tetragonal FePd14Al (P4/mmm)
functional: r2SCAN meta-GGA
Drude plasma frequency: 4.67 eV
Fermi velocity vF (rms): 3.52 ×10⁵ m/s
figure of merit ρ0λ: 9.93 ×10⁻¹⁶ Ω m²
minimum plasma energy ħω_p: 4.29 eV
maximum Drude plasma frequency: 4.85 eV
ρλ along the most favorable axis: 9.51 ×10⁻¹⁶ Ω m²

La4SiTe3 (I4/mmm)
functional: r²SCAN+rVV10
Drude plasma frequency: 3.52 eV
Fermi velocity vF (rms): 5.97 ×10⁵ m/s
figure of merit ρ0λ: 24.5 ×10⁻¹⁶ Ω m²
minimum plasma energy ħω_p: 3.11 eV
maximum Drude plasma frequency: 3.71 eV
ρλ along the most favorable axis: 22.3 ×10⁻¹⁶ Ω m²

monoclinic La6Ir2SeS3 (C2/m)
functional: r²SCAN+rVV10
Drude plasma frequency: 2.17 eV
Fermi velocity vF (rms): 2.89 ×10⁵ m/s
figure of merit ρ0λ: 33.3 ×10⁻¹⁶ Ω m²
minimum plasma energy ħω_p: 1.66 eV
maximum Drude plasma frequency: 2.49 eV
ρλ along the most favorable axis: 26.7 ×10⁻¹⁶ Ω m²

orthorhombic NaPd2PtSi2 (Imm2)
functional: r2SCAN meta-GGA
Drude plasma frequency: 3.26 eV
Fermi velocity vF (rms): 5.56 ×10⁵ m/s
figure of merit ρ0λ: 26.9 ×10⁻¹⁶ Ω m²
minimum plasma energy ħω_p: 3.13 eV
maximum Drude plasma frequency: 3.41 eV
ρλ along the most favorable axis: 25.5 ×10⁻¹⁶ Ω m²

triclinic Rh2Ga13 (P-1)
functional: r2SCAN meta-GGA
Drude plasma frequency: 3.86 eV
Fermi velocity vF (rms): 6.56 ×10⁵ m/s
figure of merit ρ0λ: 24.1 ×10⁻¹⁶ Ω m²
minimum plasma energy ħω_p: 2.48 eV
maximum Drude plasma frequency: 5.00 eV
ρλ along the most favorable axis: 15.5 ×10⁻¹⁶ Ω m²

tetragonal V2Fe4GeSi (P4/mmm)
functional: r2SCAN meta-GGA
Drude plasma frequency: 3.61 eV
Fermi velocity vF (rms): 4.07 ×10⁵ m/s
figure of merit ρ0λ: 16.3 ×10⁻¹⁶ Ω m²
minimum plasma energy ħω_p: 3.26 eV
maximum Drude plasma frequency: 4.22 eV
ρλ along the most favorable axis: 12.4 ×10⁻¹⁶ Ω m²

tetragonal Ir2AlB2 (I4/mmm)
functional: r2SCAN meta-GGA
Drude plasma frequency: 5.74 eV
Fermi velocity vF (rms): 6.10 ×10⁵ m/s
figure of merit ρ0λ: 9.89 ×10⁻¹⁶ Ω m²
minimum plasma energy ħω_p: 3.06 eV
maximum Drude plasma frequency: 6.68 eV
ρλ along the most favorable axis: 7.49 ×10⁻¹⁶ Ω m²

tetragonal Sr2RhPtN (P4/mmm)
functional: r2SCAN meta-GGA
Drude plasma frequency: 2.40 eV
Fermi velocity vF (rms): 5.26 ×10⁵ m/s
figure of merit ρ0λ: 48.4 ×10⁻¹⁶ Ω m²
minimum plasma energy ħω_p: 1.54 eV
maximum Drude plasma frequency: 3.54 eV
ρλ along the most favorable axis: 23.4 ×10⁻¹⁶ Ω m²

tetragonal Ni12Ga3Al (P4/mmm)
functional: r2SCAN meta-GGA
Drude plasma frequency: 3.93 eV
Fermi velocity vF (rms): 3.63 ×10⁵ m/s
figure of merit ρ0λ: 12.9 ×10⁻¹⁶ Ω m²
minimum plasma energy ħω_p: 3.64 eV
maximum Drude plasma frequency: 4.07 eV
ρλ along the most favorable axis: 12.1 ×10⁻¹⁶ Ω m²

orthorhombic Mg3Cu5 (Cmmm)
functional: r2SCAN meta-GGA
Drude plasma frequency: 8.03 eV
Fermi velocity vF (rms): 10.7 ×10⁵ m/s
figure of merit ρ0λ: 8.41 ×10⁻¹⁶ Ω m²
minimum plasma energy ħω_p: 7.74 eV
maximum Drude plasma frequency: 8.23 eV
ρλ along the most favorable axis: 8.21 ×10⁻¹⁶ Ω m²

Y2RuIr3P4 (P-4m2)
functional: r2SCAN meta-GGA
Drude plasma frequency: 3.81 eV
Fermi velocity vF (rms): 5.05 ×10⁵ m/s
figure of merit ρ0λ: 18.3 ×10⁻¹⁶ Ω m²
minimum plasma energy ħω_p: 2.42 eV
maximum Drude plasma frequency: 4.34 eV
ρλ along the most favorable axis: 14.2 ×10⁻¹⁶ Ω m²

tetragonal Ag4Sn (I4/m)
functional: r2SCAN meta-GGA
Drude plasma frequency: 6.39 eV
Fermi velocity vF (rms): 10.3 ×10⁵ m/s
figure of merit ρ0λ: 13.7 ×10⁻¹⁶ Ω m²
minimum plasma energy ħω_p: 6.38 eV
maximum Drude plasma frequency: 6.39 eV
ρλ along the most favorable axis: 13.3 ×10⁻¹⁶ Ω m²

Sr4IrSn8 (Pmm2)
functional: r2SCAN meta-GGA
Drude plasma frequency: 2.69 eV
Fermi velocity vF (rms): 4.26 ×10⁵ m/s
figure of merit ρ0λ: 32.9 ×10⁻¹⁶ Ω m²
minimum plasma energy ħω_p: 1.06 eV
maximum Drude plasma frequency: 3.26 eV
ρλ along the most favorable axis: 23.2 ×10⁻¹⁶ Ω m²

monoclinic Ca2Al2Ge3 (C2/m)
functional: r2SCAN meta-GGA
Drude plasma frequency: 2.38 eV
Fermi velocity vF (rms): 3.96 ×10⁵ m/s
figure of merit ρ0λ: 36.6 ×10⁻¹⁶ Ω m²
minimum plasma energy ħω_p: 1.75 eV
maximum Drude plasma frequency: 3.02 eV
ρλ along the most favorable axis: 23.0 ×10⁻¹⁶ Ω m²

monoclinic Sr3Pd4Al2 (C2/m)
functional: r2SCAN meta-GGA
Drude plasma frequency: 4.06 eV
Fermi velocity vF (rms): 5.70 ×10⁵ m/s
figure of merit ρ0λ: 18.5 ×10⁻¹⁶ Ω m²
minimum plasma energy ħω_p: 2.34 eV
maximum Drude plasma frequency: 5.43 eV
ρλ along the most favorable axis: 11.6 ×10⁻¹⁶ Ω m²

hexagonal Nb3B2S (P63/mmc)
functional: r2SCAN meta-GGA
Drude plasma frequency: 4.25 eV
Fermi velocity vF (rms): 5.01 ×10⁵ m/s
figure of merit ρ0λ: 14.9 ×10⁻¹⁶ Ω m²
minimum plasma energy ħω_p: 4.08 eV
maximum Drude plasma frequency: 4.34 eV
ρλ along the most favorable axis: 14.6 ×10⁻¹⁶ Ω m²